Relaxed structures from a DFT study of Al on Zn's site next to Sn on Zn's site in ZnO (P63mc)

They can include metastable forms, forms that only their symmetry keeps from distorting, and reference structures, such as a clean host or a free molecule. Many lattices were held, and may come from another functional. Learned potentials proposed many of the starting structures, and made any amorphous part.

A supercell with the defect (1 Al, 36 O, 1 Sn and 34 Zn atoms, charge +1), relaxed in r2SCAN:
72
Lattice="1.6177 -8.4059 -5.2115 -1.6177 8.4059 -5.2115 9.7063 0 -5.2115" pbc="T T T"
O 8.136 -0.925 -13.672
Zn 9.706 -1.884 -13.002
Zn 8.102 0.942 -13.048
O 8.073 -4.676 -11.072
O 6.468 -1.852 -11.078
O 4.862 0.924 -11.078
O 8.088 0.937 -11.071
O 6.462 3.769 -11.056
O 9.736 -1.875 -11.027
O 8.049 6.546 -11.05
Zn 6.479 1.887 -10.454
Zn 6.464 -3.725 -10.45
Zn 9.686 -3.745 -10.411
Zn 4.846 -0.936 -10.405
Zn 8.102 -0.925 -10.446
Zn 3.234 1.858 -10.443
Zn 4.856 4.69 -10.433
Zn 8.098 4.675 -10.42
Zn 1.514 -0.898 -10.312
O 8.123 -6.493 -8.468
O 6.471 -3.739 -8.469
O 8.096 -0.917 -8.466
O 0.011 1.877 -8.456
O 3.231 1.886 -8.461
O 6.481 1.895 -8.474
O 1.589 4.677 -8.467
O 4.841 4.703 -8.462
O 9.708 -3.721 -8.44
O 4.871 -0.917 -8.436
O 8.093 4.672 -8.446
O 3.246 -3.775 -8.34
O 1.613 -0.913 -8.341
Zn 3.248 -1.875 -7.888
Zn 6.497 -1.876 -7.904
Zn 4.863 0.972 -7.905
Zn 6.533 -7.442 -7.837
Zn 1.59 -4.688 -7.795
Zn 4.89 -4.702 -7.805
Zn 8.094 -4.647 -7.819
Zn 9.676 -1.867 -7.811
Zn 8.082 0.947 -7.831
Zn 1.618 0.971 -7.795
Zn -0.034 3.718 -7.804
Zn 3.248 3.735 -7.824
Zn 6.464 3.757 -7.84
Zn 4.902 6.572 -7.84
Sn 1.774 6.624 -7.683
O 6.377 -1.799 -5.896
O 4.873 0.822 -5.898
O 8.084 0.946 -5.855
O 3.226 -7.481 -5.837
O 4.87 -4.667 -5.829
O 1.624 -4.638 -5.82
O 3.433 -1.76 -5.8
O 1.64 0.935 -5.819
O -0.005 3.714 -5.832
O 3.238 3.707 -5.844
O 1.513 6.469 -5.52
Al 4.939 -0.883 -5.373
Zn 3.254 -3.722 -5.266
Zn 1.647 -0.937 -5.262
Zn 1.614 -6.519 -5.218
Zn 8.071 -0.911 -5.215
Zn -0.005 1.846 -5.207
Zn 3.263 1.849 -5.216
Zn 6.479 1.879 -5.222
Zn 1.612 4.552 -5.102
O 5.159 -0.754 -3.63
O 1.618 -0.959 -3.251
O 3.261 1.842 -3.244
O 0.008 1.861 -3.231
Zn 1.619 0.952 -2.602

A supercell with the defect (1 Al, 36 O, 1 Sn and 34 Zn atoms, charge +1), relaxed in HSE06:
72
Lattice="1.6177 -8.4059 -5.2115 -1.6177 8.4059 -5.2115 9.7063 0 -5.2115" pbc="T T T"
O 8.146 -0.928 -13.667
Zn 9.713 -1.887 -13.001
Zn 8.101 0.939 -13.048
O 8.073 -4.677 -11.07
O 6.467 -1.854 -11.079
O 4.86 0.924 -11.08
O 8.088 0.936 -11.069
O 6.457 3.77 -11.053
O 9.741 -1.874 -11.025
O 8.043 6.546 -11.045
Zn 6.463 -3.728 -10.452
Zn 6.478 1.886 -10.457
Zn 9.687 -3.744 -10.411
Zn 4.843 -0.937 -10.415
Zn 8.102 -0.927 -10.448
Zn 3.235 1.858 -10.444
Zn 4.85 4.691 -10.433
Zn 8.092 4.675 -10.418
Zn 1.515 -0.902 -10.317
O 8.127 -6.488 -8.464
O 6.468 -3.737 -8.47
O 8.094 -0.919 -8.467
O 0.012 1.875 -8.453
O 3.232 1.888 -8.461
O 6.48 1.89 -8.474
O 1.583 4.68 -8.455
O 4.842 4.7 -8.461
O 9.706 -3.722 -8.438
O 4.866 -0.918 -8.444
O 8.095 4.668 -8.442
O 3.245 -3.771 -8.346
O 1.618 -0.916 -8.346
Zn 3.251 -1.874 -7.882
Zn 6.491 -1.874 -7.908
Zn 4.862 0.969 -7.909
Zn 6.533 -7.445 -7.845
Zn 1.595 -4.69 -7.794
Zn 4.887 -4.698 -7.807
Zn 8.091 -4.645 -7.819
Zn 9.672 -1.87 -7.807
Zn 8.084 0.944 -7.832
Zn 1.62 0.966 -7.797
Zn -0.038 3.715 -7.802
Zn 3.246 3.737 -7.822
Zn 6.465 3.753 -7.839
Zn 4.902 6.572 -7.845
Sn 1.779 6.626 -7.691
O 6.375 -1.801 -5.904
O 4.869 0.825 -5.905
O 8.084 0.946 -5.853
O 3.225 -7.481 -5.833
O 4.864 -4.665 -5.829
O 1.626 -4.636 -5.818
O 3.437 -1.756 -5.791
O 1.638 0.933 -5.819
O -0.01 3.713 -5.828
O 3.233 3.707 -5.841
O 1.508 6.468 -5.545
Al 4.947 -0.877 -5.375
Zn 3.254 -3.72 -5.255
Zn 1.648 -0.933 -5.251
Zn 1.615 -6.518 -5.216
Zn 8.066 -0.909 -5.21
Zn -0.006 1.845 -5.206
Zn 3.259 1.847 -5.216
Zn 6.479 1.876 -5.218
Zn 1.606 4.558 -5.108
O 5.204 -0.729 -3.649
O 1.618 -0.965 -3.239
O 3.26 1.844 -3.244
O 0.011 1.858 -3.228
Zn 1.623 0.949 -2.598

A supercell with the defect (1 Al, 36 O, 1 Sn and 34 Zn atoms, charge +1), relaxed in PBEsol:
72
Lattice="1.6177 -8.4059 -5.2115 -1.6177 8.4059 -5.2115 9.7063 0 -5.2115" pbc="T T T"
O 8.124 -0.922 -13.676
Zn 9.704 -1.881 -13.015
Zn 8.101 0.941 -13.039
O 8.076 -4.674 -11.067
O 6.469 -1.853 -11.076
O 4.864 0.926 -11.076
O 8.089 0.939 -11.065
O 6.465 3.767 -11.058
O 8.06 6.548 -11.051
O 9.729 -1.874 -11.04
Zn 6.47 -3.724 -10.439
Zn 9.691 -3.741 -10.416
Zn 4.874 -0.92 -10.387
Zn 8.103 -0.923 -10.439
Zn 3.24 1.862 -10.438
Zn 6.481 1.89 -10.445
Zn 4.859 4.682 -10.427
Zn 8.098 4.676 -10.423
Zn 1.532 -0.896 -10.332
O 8.119 -6.505 -8.467
O 6.476 -3.735 -8.461
O 8.091 -0.92 -8.462
O 0.006 1.871 -8.46
O 3.241 1.878 -8.458
O 6.479 1.89 -8.466
O 1.601 4.644 -8.481
O 4.846 4.695 -8.458
O 8.09 4.674 -8.451
O 3.246 -3.765 -8.36
O 9.712 -3.724 -8.444
O 1.615 -0.918 -8.364
O 4.874 -0.919 -8.42
Zn 3.246 -1.871 -7.88
Zn 6.497 -1.877 -7.879
Zn 4.867 0.968 -7.881
Zn 6.523 -7.424 -7.828
Zn 1.592 -4.683 -7.807
Zn 4.888 -4.693 -7.812
Zn 8.098 -4.653 -7.821
Zn 9.672 -1.871 -7.811
Zn 8.088 0.946 -7.834
Zn 1.62 0.967 -7.81
Zn -0.033 3.71 -7.805
Zn 3.26 3.724 -7.816
Zn 6.471 3.753 -7.833
Zn 4.915 6.555 -7.829
Sn 1.733 6.602 -7.72
O 6.379 -1.801 -5.866
O 4.872 0.823 -5.868
O 8.088 0.946 -5.858
O 3.23 -7.473 -5.837
O 4.876 -4.668 -5.837
O 1.622 -4.639 -5.832
O 3.413 -1.77 -5.801
O 1.639 0.943 -5.835
O 0.002 3.725 -5.836
O 3.245 3.711 -5.839
O 1.557 6.497 -5.574
Zn 3.254 -3.734 -5.278
Zn 1.632 -0.925 -5.276
Al 4.923 -0.893 -5.347
Zn 1.616 -6.516 -5.22
Zn 8.084 -0.907 -5.217
Zn -0.001 1.854 -5.213
Zn 3.254 1.854 -5.212
Zn 6.488 1.882 -5.222
Zn 1.62 4.57 -5.119
O 5.081 -0.8 -3.562
O 1.592 -0.934 -3.269
O 3.256 1.848 -3.242
O 0.006 1.867 -3.239
Zn 1.614 0.965 -2.597

A supercell with the defect (1 Al, 36 O, 1 Sn and 34 Zn atoms, charge +1), relaxed in RPBE:
72
Lattice="1.6177 -8.4059 -5.2115 -1.6177 8.4059 -5.2115 9.7063 0 -5.2115" pbc="T T T"
O 8.128 -0.927 -13.672
Zn 8.104 0.944 -13.052
Zn 9.701 -1.888 -13
O 8.069 -4.678 -11.074
O 6.465 -1.848 -11.071
O 4.859 0.922 -11.072
O 8.085 0.937 -11.075
O 6.461 3.772 -11.055
O 8.046 6.546 -11.052
O 9.737 -1.877 -11.023
Zn 6.461 -3.725 -10.451
Zn 6.478 1.89 -10.457
Zn 9.679 -3.749 -10.411
Zn 4.841 -0.937 -10.398
Zn 8.105 -0.924 -10.446
Zn 3.231 1.859 -10.443
Zn 4.856 4.698 -10.433
Zn 8.101 4.675 -10.424
Zn 1.504 -0.893 -10.309
O 8.117 -6.5 -8.467
O 6.472 -3.742 -8.47
O 8.109 -0.916 -8.466
O 0.014 1.881 -8.458
O 3.226 1.893 -8.461
O 6.484 1.897 -8.475
O 1.593 4.697 -8.469
O 4.841 4.708 -8.461
O 9.711 -3.721 -8.44
O 4.872 -0.916 -8.425
O 8.095 4.671 -8.449
O 3.247 -3.782 -8.335
O 1.609 -0.911 -8.336
Zn 3.244 -1.88 -7.891
Zn 6.507 -1.877 -7.91
Zn 4.861 0.98 -7.912
Zn 6.529 -7.451 -7.829
Zn 1.588 -4.695 -7.794
Zn 4.896 -4.705 -7.8
Zn 8.097 -4.65 -7.819
Zn 9.695 -1.865 -7.812
Zn 8.083 0.946 -7.829
Zn 1.619 0.974 -7.789
Zn -0.024 3.726 -7.807
Zn 3.244 3.744 -7.827
Zn 6.463 3.761 -7.842
Zn 4.893 6.573 -7.83
Sn 1.8 6.636 -7.668
O 6.375 -1.801 -5.901
O 4.871 0.823 -5.903
O 8.083 0.946 -5.852
O 3.225 -7.481 -5.841
O 4.87 -4.665 -5.823
O 1.623 -4.634 -5.817
O 3.429 -1.762 -5.812
O 1.641 0.934 -5.812
O -0.004 3.713 -5.836
O 3.238 3.706 -5.847
O 1.508 6.467 -5.515
Al 4.933 -0.886 -5.39
Zn 3.252 -3.712 -5.269
Zn 1.654 -0.943 -5.264
Zn 1.615 -6.516 -5.221
Zn 8.064 -0.914 -5.216
Zn -0.006 1.843 -5.208
Zn 3.269 1.847 -5.215
Zn 6.471 1.876 -5.224
Zn 1.614 4.542 -5.099
O 5.128 -0.771 -3.634
O 1.642 -0.964 -3.251
O 3.265 1.84 -3.244
O 0.012 1.855 -3.232
Zn 1.625 0.945 -2.606
